Calculated properties

With SG4, we obtain for a (001) surface slab of Zr₂ZnC (~9 Å thick, indexed on the ordered crystal's axes, outermost Zn replaced by Li) a workfunction of 3.4 eV.
Calculations on a neutral Se-on-Ag antisite in CaLaAgSe3 (space group Cmcm) (36-atom cell) with r²SCAN+D3(BJ)-ATM yield a net spin magnetic moment per cell of 1 μB and a highest spin moment of any atom of 0.233 μB.
With r²SCAN, we obtain for a Cr-on-Cu substitution in spinel GeCu₂O₄ (space group I4₁/amd, no. 141) (on 1 of 8 sublattice sites) a unit-cell edge length a of 5.655 angstrom, a unit-cell parameter c of 9.158 angstrom, a mean distance between the dopant and its 4 nearest neighbours of 1.971 angstrom and a lattice volume change on a per-atom basis of -3.557 %.
With HSE06, we obtain for a neutral vacancy on the Ba sublattice in BaPtAl₂ (space group R3m, no. 160) (vs. pure elements, 32 atoms/cell) (remark: doubtful: it includes the strain energy of another functional's geometry) an E_form of 1.7 eV.
With rev-vdW-DF2, we obtain for the (100) surface of LaIr2B2C (space group I4/mmm) (9.6 Å film) an average DOS within approximately ±0.2 eV of the Fermi level of 0.433 states/eV per atom.
Calculations on BaInGa2Ge (space group C2) with PBEsol yield an average DOS within approximately ±0.2 eV of the Fermi level of 0.299 states/eV per atom.
Calculations on TiSiO₄ (space group P4̄2₁m, no. 113) with SevenNet-0 (machine-learned potential) yield a lowest ω_opt(Γ) (< 0 if imaginary) of 157.8 cm^-1.
Calculations on the (110) surface of MoIr5 (space group C2/m) (10.4 Å film) with HSE06 (remark: doubtful: it includes the strain energy of another functional's geometry) yield a surface energy σ of 3.5 J m⁻².
With GW (G₀W₀@r²SCAN), we obtain for a Hg-on-Cd substitution (site 3 of 4) in Cd₇ZnS₈ (space group Imm2, no. 44) (on 1 of 14 sublattice sites) a computed largest spacing between adjacent energy levels near the Fermi level of 0.932 eV and a computed gap between the highest occupied and lowest unoccupied levels of 0.932 eV.
With PBEsol, we obtain for neutral B in an interstitial position in CaFe₄Al₈ (space group C2/m, no. 12) (vs. pure elements, 26 atoms/cell) an E_form of 1.5 eV.
Calculations on the (010) surface of Ta5Mo (space group Cmmm) (20.8 Å film) with N12 yield a workfunction of 4.5 eV.
Calculations on a 2D form of MgI₂ (space group R3̄m, no. 166) (3-layer) with rVV10 yield an electron effective mass of 0.41 m₀.
With HSE06, we obtain for Ta₄GaTe₄S₄ (space group F4̄3m, no. 216) a cell volume per atom of 25 Å³/atom.
Calculations on a Fe-on-Ir substitution in IrAg₂Zn₅ (space group C2/m, no. 12) (on 1 of 4 sublattice sites) with r²SCAN+rVV10 (remark: doubtful: it includes the strain energy of another functional's geometry) yield an energy of substitution of 1.1 eV.
With PBEsol, we obtain for a (110) film of MgPtIn (about 11 Å thick) an average DOS within approximately ±0.2 eV of the Fermi level of 0.485 states/eV per atom.
Calculations on a neutral Ba-on-Sr antisite in Ba₂SrCa (space group F4̄3m, no. 216) (32 atoms per supercell) with r²SCAN yield an average DOS within approximately ±0.4 eV of the Fermi level of 1.398 states/eV per atom.